Simulation summary

DD-PBE0 on HSE06 geometries predicts that the complex formed by a Zr atom occupying an Y lattice site and an O interstitial (Zr_Y–Oᵢ) in cubic yttrium oxide (charge 0, spin 1/2, on the Y site with 6 O at a mean 2.28 Å, about C1 symmetry, nucleus: Y with 6 O at 2.25 to 2.30 Å, 4.15 Å from the atom with the most spin) (remark: this charge is never the stable one; the isotropic part lacks core polarization) has an isotropic ⁸⁹Y hyperfine coupling a of -4.08 MHz and an axial ⁸⁹Y hyperfine coupling b (A∥ = a + 2b) of -1.50 MHz.
TASK predicts that a regular As–As bond with a single additional Cl atom, near the Al₂O₃/As-terminated In₀.₅Ga₀.₅As(001) interface (in the In₀.₅Ga₀.₅As, 1.2 Å away from interface 1 with Al₂O₃, top (001) face, arsenic termination) (remark: one site in one model; one charge is only metastable; the passivant doesn't stay bonded at the defect; includes a wider rearrangement of the stack; the same calculation in HSE06 missed its lab check) has a transition level above valence band of In0.5Ga0.5As (+2/0) of -0.69 eV and a transition level above valence band of In0.5Ga0.5As (+1/0) of -0.95 eV.
binary-encounter-Bethe (BEB) theory on G0W0 levels//ωB97X-D3(BJ) predicts that gaseous B(NHMe)3 (name: tris(methylamino)borane) (remark: not checked against measurements) has a total electron-impact ionization cross section at 10 eV of 0.486 Å², a total electron-impact ionization cross section at 12 eV of 1.26 Å², a total electron-impact ionization cross section at 15 eV of 2.89 Å², a total electron-impact ionization cross section at 20 eV of 7.01 Å², a total electron-impact ionization cross section at 30 eV of 13.1 Å² and a total electron-impact ionization cross section at 50 eV of 18.1 Å².
HSE06 on r2SCAN geometries predicts that an In atom (with a share of the trapped electrons; neighbours O at 2.11, 2.17, 2.24, 2.46 and 2.46 Å; nearest metal Ga at 2.56 Å; 2.75 Å from the defect) at interstitial H (charge -1; as a hydroxyl; nearest metals In at 2.4 Å, Ga at 2.5 Å, Ga at 2.7 Å, In at 2.8 Å and In at 2.8 Å) in amorphous In-Ga-Zn-O (In:Ga:Zn = 1:4:1) (remark: such values missed their lab check, which had only other elements; a learned potential made the glass; metals trap two of the electrons, and in HSE06 such forms are almost never as stable as charge +1; includes a lasting rearrangement of the glass) has a quadrupole coupling C_Q of ¹¹⁵In of -334 MHz and a field-gradient asymmetry η of 0.53.
GGA-PBEsol gives the band of the Si-O stretch of OH bonded to Si (mixed with the motion of the slab's own bonds; bend of OH bonded to Si; the higher in wavenumber of 2 such; 4 modes per cell) at the reacting site after the step Zn-O-H* + HfCl4 → Zn-O-HfCl3* + HCl (earlier: ZnMe2 binds at O-H and loses Me as CH4, then H2O replaces the grafted group's Me with OH, releasing CH4) on SiO₂(101) (α-cristobalite, 4.9 single silanols/nm²) (simulation cell of 1.6 nm²) (remark: the product may have lower forms) a mean length of the stretching bonds of 1.634 Å.
harmonic transition-state theory on r2SCAN+rVV10//rev-vdW-DF2 gives Langmuir–Hinshelwood reaction of Ir(acac)* with H* to Ir* + Hacac* on the Ir(211) facet (Hacac: acetylacetone (enol), acac: acetylacetonate) (remark: the same calculation in rev-vdW-DF2 missed its lab check on barriers; the saddle is only one stage's, and another may be higher; DFT didn't follow the whole path) a log10 of the forward rate constant in s⁻¹ (200 °C, per site at unit coverages) of -2.5, a log10 of the forward rate constant in s⁻¹ (300 °C, per site at unit coverages) of 0.3, a log10 of the forward rate constant in s⁻¹ (400 °C, per site at unit coverages) of 2.2 and a log10 of the backward rate constant in s⁻¹ (300 °C, per site at unit coverages) of 6.4.
rev-vdW-DF2 predicts that the band of the Co-C stretch of CH bonded to two C and Co (mixed with the motion of the slab's own bonds; one mode per cell) at the reacting site after the step aniline → NHPh* + H* (aniline dissociates at a bond to H) on pristine Co(0001) (simulation cell of 0.8 nm²) (remark: the product may have lower forms) has a mean length of the stretching bonds of 2.030 Å.
transition-state theory with Eckart tunneling on PW6B95-D3(BJ)//ωB97X-D3(BJ) predicts that the gas-phase abstraction Ir(Me-amd)(CO)2 + O → Ir(CH3NC(CH3)NCH2)(CO)2 + OH (Me-amd: N,N'-dimethylacetamidinate) (remark: not checked against measurements; in ωB97M-V at 300 °C it's limited by collisions, so only an upper bound; overstated, as the saddle lies below the reactants; the pair may be trapped as a complex) has a log10 of the rate constant in cm³ molecule⁻¹ s⁻¹ (100 °C, high-pressure limit) of -9.2, a log10 of the rate constant in cm³ molecule⁻¹ s⁻¹ (200 °C, high-pressure limit) of -9.2, a log10 of the rate constant in cm³ molecule⁻¹ s⁻¹ (300 °C, high-pressure limit) of -9.2 and a log10 of the rate constant in cm³ molecule⁻¹ s⁻¹ (400 °C, high-pressure limit) of -9.4.